First-principles data

Crystal, Space group, Theory, Remark, Magnetic moment [μB/atom]
Pa3Co2, "R-3, no. 148", r2SCAN, -, 0.00
elemental tin, "P6/mmm, no. 191", r2SCAN, -, 0.00
Cs4CuO4, "P42/nmc, no. 137", r2SCAN, -, 0.33
cubic perovskite CsYbF3, "Pm-3m, no. 221", PBE0, -, 0.00
GdSeF, "P4/nmm, no. 129", r2SCAN, -, 0.00
CaPd2Si, Pnma, r2SCAN, -, 0.00
CsBaBi, "P4/nmm, no. 129", r2SCAN+rVV10, -, 0.00
ilmenite sodium metaantimonate, "R-3, no. 148", PBE, -, 0.00
cubic perovskite CsHgF3, -, r2SCAN+rVV10, -, 0.00
MnVO3, P-1, r2SCAN+U+rVV10, -, 0.00
FeRuF8, "C2/m, no. 12", r2SCAN+U, -, 0.00
Ni2InSbO6, R3, r2SCAN+U, -, 0.00
K3BP2, Immm, PBE, -, 0.00
LiLuS2, "R-3m, no. 166", r2SCAN, -, 0.00
U3Sb2N3, P4/nmm, r2SCAN, the magnetic order is undecided, 0.62
vacancy-ordered double perovskite Rb2SnBr6, Fm-3m, HSEsol, -, 0.00